Calculated properties

Compound  Case  Method  Remark  Result
adsorbate-free W(110) surface  ordered monolayer of the carboxylic acid C9H18O2 (R-COOH → RCOO* + ½ H2, R = octyl), 4.72 molecules/nm², 1 per cell  optB88-vdW on rev-vdW-DF2 geometries  not checked against measurements  energy change per molecule on reaction of the gas with the uncoated surface (negative if energy is released) -3.13 eV
hydroxylated α-cristobalite SiO₂(101) with 4.9 OH/nm² as single silanols  ordered monolayer of the silanetriol C12H12O3Si (O-H* + R-Si(OH)3 → O-Si(OH)2R* + H2O, R = biphenyl-4-yl), 4.9 molecules/nm², 2 per cell  rev-vdW-DF2  not checked against measurements; the silanes aren't cross-linked; includes a rearrangement of the surface  energy change per molecule on reaction of the gas with the uncoated surface (negative if energy is released) -1.06 eV; area-normalised energy of reaction between the uncoated substrate and the vapour (negative when exothermic) -5.2 eV/nm²